Simulation summary

formula & symmetry & method & result \\
\hline
Mo12NiSi3 & Pmmm & r²SCAN & average Bader volume per Mo atom 14.7 Å3; average Bader volume per Ni atom 12.7 Å3; average Bader volume per Si atom 14.6 Å3 \\
KBaAs & P63/mmc & r²SCAN+rVV10 & average Bader volume per K atom 21.8 Å3; average Bader volume per Ba atom 29.7 Å3; average Bader volume per As atom 46.8 Å3 \\
Ca2PdPt4Ge3 & P-4m2 & r²SCAN & average Bader volume per Ca atom 13.1 Å3; average Bader volume per Pd atom 18.3 Å3; average Bader volume per Pt atom 23.0 Å3; average Bader volume per Ge atom 16.1 Å3 \\
C8H8Br2N2O3 & Cc & r²SCAN+rVV10 & average Bader volume per C atom 7.4 Å3; average Bader volume per H atom 5.4 Å3; average Bader volume per O atom 16.1 Å3; average Bader volume per N atom 13.9 Å3; average Bader volume per Br atom 34.6 Å3 \\
SrAg2Au4 & I4/mmm & r²SCAN & average Bader volume per Sr atom 17.4 Å3; average Bader volume per Ag atom 17.2 Å3; average Bader volume per Au atom 22.6 Å3 \\
Zr2NiP2 & P63/mmc & r²SCAN & average Bader volume per Zr atom 13.4 Å3; average Bader volume per Ni atom 12.6 Å3; average Bader volume per P atom 20.4 Å3 \\
CoNi6Sn & P-6m2 & r²SCAN & average Bader volume per Co atom 11.1 Å3; average Bader volume per Ni atom 11.3 Å3; average Bader volume per Sn atom 14.2 Å3 \\
Cu3SnBr2F6 & C2/m & r²SCAN+U & average Bader volume per Cu atom 15.5 Å3; average Bader volume per Sn atom 9.4 Å3; average Bader volume per Br atom 36.0 Å3; average Bader volume per F atom 15.8 Å3 \\
CaRu4Sn6 & I-42m & r²SCAN & average Bader volume per Ca atom 14.5 Å3; average Bader volume per Ru atom 20.1 Å3; average Bader volume per Sn atom 23.1 Å3 \\
K6EuBr8 & Fm-3m & r²SCAN+rVV10 & average Bader volume per K atom 22.1 Å3; average Bader volume per Eu atom 21.1 Å3; average Bader volume per Br atom 46.0 Å3 \\
PtInSi & P4/nmm & r²SCAN & average Bader volume per Pt atom 24.6 Å3; average Bader volume per In atom 19.3 Å3; average Bader volume per Si atom 11.9 Å3 \\
La4Ru2In & P1 & r²SCAN & average Bader volume per La atom 26.9 Å3; average Bader volume per Ru atom 30.3 Å3; average Bader volume per In atom 36.4 Å3 \\
NiIr2 & P-3m1 & r²SCAN & average Bader volume per Ni atom 10.2 Å3; average Bader volume per Ir atom 14.7 Å3 \\
NbP2 & C2/m & r²SCAN & average Bader volume per Nb atom 12.4 Å3; average Bader volume per P atom 17.9 Å3 \\
RbKTl2O2 & Cm & r²SCAN & average Bader volume per Rb atom 26.6 Å3; average Bader volume per K atom 21.9 Å3; average Bader volume per Tl atom 34.5 Å3; average Bader volume per O atom 15.4 Å3 \\
CaYRh2 & P4/mmm & r²SCAN & average Bader volume per Ca atom 12.2 Å3; average Bader volume per Y atom 14.8 Å3; average Bader volume per Rh atom 25.7 Å3 \\
Zr2RhGe2 & P4/mbm & r²SCAN & average Bader volume per Zr atom 14.9 Å3; average Bader volume per Rh atom 21.1 Å3; average Bader volume per Ge atom 18.3 Å3 \\
Th2B2C3 & Pnnm & r²SCAN & average Bader volume per Th atom 19.5 Å3; average Bader volume per B atom 5.7 Å3; average Bader volume per C atom 15.2 Å3 \\
Ag3RhF6 & C2/m & r²SCAN & average Bader volume per Ag atom 18.0 Å3; average Bader volume per Rh atom 11.7 Å3; average Bader volume per F atom 12.0 Å3 \\
Y5Pd2Au & I4/mcm & r²SCAN & average Bader volume per Y atom 18.7 Å3; average Bader volume per Pd atom 31.4 Å3; average Bader volume per Au atom 41.5 Å3 \\
PbSb4S7 & P21/m & r²SCAN+rVV10 & average Bader volume per Pb atom 24.0 Å3; average Bader volume per Sb atom 22.1 Å3; average Bader volume per S atom 26.9 Å3 \\
K2AgCuCl5 & Cmc21 & r²SCAN+U+rVV10 & average Bader volume per K atom 19.9 Å3; average Bader volume per Ag atom 18.8 Å3; average Bader volume per Cu atom 13.1 Å3; average Bader volume per Cl atom 29.8 Å3 \\
V2RuC & R-3m & r²SCAN & average Bader volume per V atom 8.7 Å3; average Bader volume per Ru atom 18.0 Å3; average Bader volume per C atom 9.9 Å3 \\
Ba3Pt2Sb3 & Cmcm & r²SCAN+rVV10 & average Bader volume per Ba atom 28.4 Å3; average Bader volume per Pt atom 28.3 Å3; average Bader volume per Sb atom 32.7 Å3 \\